DFT results

solution reaction HCl + Si(OH)₃(OSi(OH)₃) → SiCl(OH)₃ + Si(OH)₄ (solvent: water), undissociated species, c = 1 mol/L, pure H2O as implicit solvent only by DLPNO-CCSD(T)/CBS//B3LYP-D4 plus ωB97M-V/SMD solvation (remark: checked against only a few measurements) -> ΔrG(25 °C) 12.0 kJ mol⁻¹
transformation of H₃PO₄ plus GeCl(OH)₃ into HCl plus P(O)(OH)₂(OGe(OH)₃) under aqueous conditions, undissociated species, c = 1 mol/L, pure H2O as implicit solvent only by PBE0-D3(BJ)/SMD//B3LYP-D4 (remark: checked against only a few measurements) -> ΔrG(25 °C) 37.1 kJ mol⁻¹
aqueous reaction H3PO4 + Si(OH)3(NHSi(OH)3) → Si(OH)3(NH2) + Si(OH)3(OP(O)(OH)2), undissociated species, c = 1 mol/L, pure H2O as implicit solvent only by r2SCAN-D4/SMD//B3LYP-D4 (remark: checked against only a few measurements) -> ΔrG(25 °C) -34.2 kJ mol⁻¹
transformation of H₃PO₄ plus GeCl₃(OGeH₃) into P(O)(OH)₂(OGeCl₃) plus GeH₃(OH) under aqueous conditions, undissociated species, c = 1 mol/L, pure H2O as implicit solvent only by ωB97M-V/C-PCM//B3LYP-D4 (remark: checked against only a few measurements) -> ΔrG(25 °C) 21.9 kJ mol⁻¹
transformation of HF plus SiCl(SiH₃)₃ into HCl plus SiF(SiH₃)₃ under aqueous conditions, undissociated species, c = 1 mol/L, pure H2O as implicit solvent only by ωB97M-V/C-PCM//B3LYP-D4 (remark: checked against only a few measurements) -> ΔrG(25 °C) -12.8 kJ mol⁻¹
transformation of HF plus SiH₂F(SiH₃) into SiH₂F₂ plus SiH₄ under aqueous conditions, undissociated species, c = 1 mol/L, pure H2O as implicit solvent only by PBE0-D3(BJ)/SMD//B3LYP-D4 (remark: checked against only a few measurements; the continuum hydrates HF too weakly) -> ΔrG(25 °C) -125.5 kJ mol⁻¹
aqueous reaction H2O + H8O12Si4 (SMILES O[Si]1(O)O[Si](O)(O)O[Si](O)(O)O[Si](O)(O)O1) → Si(OH)3(OSi(OH)2(OSi(OH)2(OSi(OH)3))), undissociated species, c = 1 mol/L, pure H2O as implicit solvent only by r2SCAN-D4/SMD//B3LYP-D4 (remark: checked against only a few measurements) -> ΔrG(25 °C) 12.4 kJ mol⁻¹
solution reaction HF + Ta(O)(OH)₂(OTa(O)(OH)₂) → Ta(O)F(OH)₂ + Ta(O)(OH)₃ (solvent: water), undissociated species, c = 1 mol/L, pure H2O as implicit solvent only by ωB97M-V/C-PCM//B3LYP-D4 (remark: checked against only a few measurements) -> ΔrG(25 °C) -20.1 kJ mol⁻¹